{"formula": "GeO₄Ti", "sg": "#47", "xc": "r2SCAN meta-GGA", "formation energy per atom [eV atom⁻¹]": -2.60}
{"formula": "IrLa₃Ni₂Sn₃", "sg": "#189", "xc": "r2SCAN+rVV10", "formation energy per atom [eV atom⁻¹]": -0.74}
{"formula": "CuNb₃Ru₄", "sg": "#139", "xc": "HSE06 hybrid DFT", "remark": "doubtful: it includes the strain energy of another functional's geometry", "formation energy per atom [eV atom⁻¹]": -0.41}
{"formula": "CaGe₂N₂Sr", "sg": "#11", "xc": "DFT-LDA", "remark": "doubtful: it includes the strain energy of another functional's geometry", "formation energy per atom [eV atom⁻¹]": -0.86}
{"formula": "MoFeRhNi", "sg": "I-4m2", "xc": "SCAN+rVV10", "remark": "doubtful: it includes the strain energy of another functional's geometry", "formation energy per atom [eV atom⁻¹]": -0.11}
{"formula": "AgS₂Sb", "sg": "#99", "measured": "AgS2Sb (phase not stated): formation enthalpy -103 kJ/mol (298 K, EMF)", "xc": "rMS-RPBEl", "formation energy per atom [eV atom⁻¹]": -0.02}
{"formula": "Hf₃Sc₂Zn₆Zr", "sg": "#107", "xc": "DFT (PBEsol)", "formation energy per atom [eV atom⁻¹]": -0.28}
{"formula": "Co₃Fe₂Pd₂", "sg": "#12", "xc": "r2SCAN meta-GGA", "remark": "doubtful: it includes the strain energy of another functional's geometry", "formation energy per atom [eV atom⁻¹]": 0.03}
{"formula": "Ba₃IrO₆", "sg": "#12", "xc": "MS0", "remark": "doubtful: it includes the strain energy of another functional's geometry", "formation energy per atom [eV atom⁻¹]": -2.15}
{"formula": "Nb₂Pt₂S₃SeTe₄", "case": "nanosheet", "xc": "DFT-LDA", "formation energy per atom [eV atom⁻¹]": -0.44}
{"formula": "SSeW", "sg": "#62", "case": "nanosheet, 1 layer", "xc": "rMS-RPBEl", "remark": "doubtful: it includes the strain energy of another functional's geometry", "formation energy per atom [eV atom⁻¹]": -0.60}
{"formula": "MgScPt", "sg": "Pnma", "xc": "PET-MAD-S 1.6 (machine-learned potential)", "formation energy per atom [eV atom⁻¹]": -0.97}
{"formula": "Hf₄Mo₃Nb₄Ta", "sg": "#107", "xc": "PET-OMat-S (machine-learned potential)", "formation energy per atom [eV atom⁻¹]": 0.00}
{"formula": "Pt₃Sb₂Zn", "sg": "#63", "xc": "r2SCAN+rVV10+SOC", "formation energy per atom [eV atom⁻¹]": -0.41}
{"formula": "Al₂Pt₃", "sg": "#194", "xc": "OFR2", "remark": "doubtful: it includes the strain energy of another functional's geometry", "formation energy per atom [eV atom⁻¹]": -0.87}
{"formula": "Ag₂Cr₃O₁₆Sc₂W", "sg": "#115", "xc": "DFT (PBEsol)", "formation energy per atom [eV atom⁻¹]": -1.99}
{"formula": "InLi₃Nb₄Ru₈", "sg": "#221", "xc": "optPBE-vdW", "formation energy per atom [eV atom⁻¹]": -0.14}
{"formula": "Ca₂CuGe₄Zn₁₁", "sg": "#139", "xc": "PET-OMat-S (machine-learned potential)", "formation energy per atom [eV atom⁻¹]": -0.17}
{"formula": "AlGa₅Mn₆", "sg": "#65", "xc": "HSE06 hybrid DFT", "remark": "doubtful: it includes the strain energy of another functional's geometry", "formation energy per atom [eV atom⁻¹]": -0.03}
{"formula": "CsNa₂SSe₃Ta", "sg": "#8", "xc": "r2SCAN meta-GGA", "formation energy per atom [eV atom⁻¹]": -1.30}
{"formula": "C₄Hf₂NbV", "sg": "#12", "xc": "GAM", "remark": "doubtful: it includes the strain energy of another functional's geometry", "formation energy per atom [eV atom⁻¹]": -0.10}
{"formula": "Bi₃Sb₃Te₈", "sg": "#12", "xc": "DFT (PBEsol)", "formation energy per atom [eV atom⁻¹]": -0.11}
{"formula": "Al₂Ba₃GaIr₃Sr₃", "sg": "#8", "xc": "DFT-LDA", "remark": "doubtful: it includes the strain energy of another functional's geometry", "formation energy per atom [eV atom⁻¹]": -0.39}
{"formula": "MgCdSSe", "sg": "Pmn21", "xc": "HSE06 hybrid DFT", "formation energy per atom [eV atom⁻¹]": -1.14}